First-principles data

When GdRuO4 [P21/c] is calculated with PBEsol+DMFT (remark: not the ground state), the largest lasting magnetic moment of any d shell in the paramagnetic regime is 1.330 μB and the highest instantaneous on-site magnetic moment of the d electrons is 2.068 μB. When a neutral vacancy on the hydrogen sublattice in Ni2H [P-3m1] (periodic cell with 27 atoms) is calculated with AM05, the D(E) averaged from about 0.4 eV below to about 0.4 eV above EF is 1.454 states/eV per atom, the degree of spin polarisation around EF is -24.46 %, the total magnetic moment per cell is 3.8 μB and the largest atomic spin magnetic moment is 0.277 μB. When Li4Cd4TiAg [P4/m] is calculated with DFT (PBEsol), the D(E) averaged from about 0.4 eV below to about 0.4 eV above EF is 0.567 states/eV per atom. When a (311) slab of calcium fluoride (CaF2) [Fm-3m] (8.2 Å slab) is calculated with SG4, the conduction band minimum below the vacuum level is 1.29 eV. We ran r2SCAN meta-GGA on Pd2Ni [I4/mmm] and found that its D(E) averaged from about 0.2 eV below to about 0.2 eV above EF is 0.942 states/eV per atom, its Fermi velocity averaged over the Fermi surface is 3.925 10⁵ m/s, its degree of spin polarisation around EF is -72.44 % and its largest atomic spin magnetic moment is 1.015 μB. When MgMnBi2S4Br2 [C2/m] is calculated with DFT (PBEsol) (remark: not the ground state), the computed widest DOS gap near the Fermi level EF is 0.657 eV and the computed HOMO-LUMO gap is 0.657 eV. We ran DFT (PBEsol) on BaPdCuGa(11-20) [R3m] (8.7 Å slab) and found that its D(E) averaged from about 0.2 eV below to about 0.2 eV above EF is 0.646 states/eV per atom. We ran DFT (PBEsol) on Sr2Zn3(110) [Cmce] (7.4 Å slab) and found that its surface formation energy is 0.68 J/m^2. When SrIr2As2 [I4/mmm] is calculated with vdW-DF-cx (remark: doubtful: it includes the strain energy of another functional's geometry), the E_form is -0.57 eV/atom. When Y5SnS4(110) [I4/m] (12.5 Å slab) is calculated with WC, the D(E) averaged from about 0.2 eV below to about 0.2 eV above EF is 0.419 states/eV per atom. We ran optB86b-vdW on tin incorporated on the indium sublattice (site 2 of 2) in ordered In1.5Al1.5BN4 [Cmm2] (1 of 6 replaced) (remark: doubtful) and found that its total magnetic moment per cell is 0.498 μB and its largest atomic spin magnetic moment is 0.053 μB. We ran DFT (PBEsol) on the (10-11) surface of AlB2-type ZrB2 [P6/mmm] (6.5 Å film) and found that its D(E) averaged from about 0.2 eV below to about 0.2 eV above EF is 0.327 states/eV per atom. We ran r2SCAN meta-GGA on the neutral barium self-interstitial in BaRuSbO6 [P312] (periodic cell with 27 atoms) and found that its max. displacement of host atoms is 0.464 angstrom. When LiMnCl3 [R-3] is calculated with WC (remark: doubtful), the reciprocal of the direction-averaged inverse hole effective mass is 2.516 m0. We ran DFT (PBEsol) on the neutral silver self-interstitial in Ag5Cu [P4/mmm] (24-atom supercell, Cu-rich conditions) and found that its energy of formation is 2.28 eV. When FeCo2Ga [Fm-3m] is calculated with DFT (PBEsol) (remark: doubtful: the average over energy may be far from the value at the Fermi level itself, and can even change the other way), the D(E) averaged from about 0.4 eV below to about 0.4 eV above EF is 0.480 states/eV per atom and the degree of spin polarisation around EF is -8.43 %. We ran r2SCAN meta-GGA on thallium incorporated on the aluminum sublattice in V3W2Al [P4/mmm] (1 of 4 replaced) (remark: doubtful: the average over energy may be far from the value at the Fermi level itself, and can even change the other way) and found that its D(E) averaged from about 0.4 eV below to about 0.4 eV above EF is 0.785 states/eV per atom. When TaPt5(010) [C2/m] (7.8 Å slab) is calculated with mBEEF (remark: doubtful: it includes the strain energy of another functional's geometry), the surface formation energy is 2.39 J/m^2. We ran DFT (PBEsol) on Cs2Rb2K4PdPt3Te8 [P1] and found that its E_form is -0.78 eV/atom. We ran r2SCAN meta-GGA on Cu3AgSb4 [Cm] (remark: doubtful: it includes the strain energy of another functional's geometry) and found that its mixing enthalpy with respect to Cmcm AgSb and Cmcm CuSb is 23.53 meV/atom. We ran r2SCAN meta-GGA on the (010) surface of Ga2V2O7 [C2/m] (12.8 Å film) and found that its largest atomic spin magnetic moment is 0.832 μB. We ran TM on molybdenum incorporated on the hafnium sublattice in HfRhNiZn [I-4m2] (1 of 8 replaced) (remark: doubtful: it includes the strain energy of another functional's geometry) and found that its substitutional energy is 1.93 eV. When tellurium incorporated on the arsenic sublattice (site 1 of 3) in SrPt4As6 [C2/c] (1 of 24 replaced) is calculated with DFT (PBEsol), the computed HOMO-LUMO gap is 0.000 eV. We ran PET-OMat-S+D3(BJ) (machine-learned potential) on silicon incorporated on the antimony sublattice (site 5 of 6) in ordered In0.5Ga0.5Sb [Pm] (1 of 12 replaced) and found that its substitutional energy is 0.62 eV. We ran BEEF-vdW on Sc2AuAl3 [P63/mmc] and found that its computed E_gap is 0.00 eV. We ran r2SCAN+D3(BJ) on molybdenum incorporated on the zirconium sublattice (site 2 of 2) in Hf4Zr3N8 [C2/m] (1 of 6 replaced) and found that its D(E) averaged from about 0.4 eV below to about 0.4 eV above EF is 0.259 states/eV per atom. When alpha-quartz silica(0001) (7.3 Å slab) is calculated with r2SCAN meta-GGA, the mean nearest-neighbour (NN) spacing is 1.577 angstrom, the distance between the top and bottom atomic planes of the slab is 6.478 angstrom and the shortest interatomic distance is 1.513 angstrom. When Nb5S2(110) [I4/mmm] (9.5 Å slab) is calculated with HSE06 hybrid DFT, the computed E_gap is 0.00 eV. We ran r2SCAN meta-GGA on a neutral vacancy on the lanthanum sublattice in LaAg4Sn [F-43m] (24-atom simulation cell, with respect to the elemental phases) and found that its energy of formation is 1.62 eV. We ran r2SCAN meta-GGA on nitrogen incorporated on the sulfur sublattice (next to 3 In and 1 Rh) in RhIn2S4 [Imma] (1 of 16 replaced) and found that its substitutional energy is 1.79 eV. When CoNi2Zn(11-20) [R-3m] (3.8 Å slab) is calculated with DFT (PBEsol), the mean nearest-neighbour (NN) spacing is 2.360 angstrom, the distance between the top and bottom atomic planes of the slab is 2.752 angstrom and the shortest interatomic distance is 2.179 angstrom. When gold incorporated on the zinc sublattice in ordered Ba0.5Sr0.5PdZn [P-3m1] (1 of 8 replaced) is calculated with r2SCAN meta-GGA (remark: doubtful), the D(E) averaged from about 0.4 eV below to about 0.4 eV above EF is 0.386 states/eV per atom.